DFT results

rev-vdW-DF2 gives a sheet of VTeI (space group P21/m) (2 layers) an ionization energy of 4.96 eV.
HSE06 hybrid DFT predicts that a (010) slab of Ba3MgGe2 (space group Ibam, orthorhombic) (t_film = 7.7 Å) has an ionization energy of 1.90 eV.
r2SCAN meta-GGA gives a (11-20) slab of GaAlP2 (space group R-3m, rhombohedral) (t_film = 7.7 Å) an ionization energy of 5.35 eV.
r²SCAN+D3(BJ) predicts that a two-dimensional crystal of PbZnTe2 (space group R3m, rhombohedral) (3 layers thick) (remark: doubtful) has an ionization energy of 5.47 eV.
r2SCAN meta-GGA predicts that a (001) slab of Tl2RuCl2Br4 (space group C2/m, monoclinic) (t_film = 17.5 Å) has an ionization energy of 5.89 eV.
rSCAN predicts that a two-dimensional crystal of Sb4STe5 (space group C2/m, monoclinic) (2 layers thick) has an ionization energy of 4.88 eV.
r²SCAN+D3(BJ) predicts that a (100) slab of BaAl2Te4 (space group P4/nbm, tetragonal) (t_film = 8.4 Å) has an ionization energy of 5.81 eV.
HISS gives a (010) slab of ScPdP (space group Pnma, orthorhombic) (t_film = 7.6 Å) an ionization energy of 4.38 eV.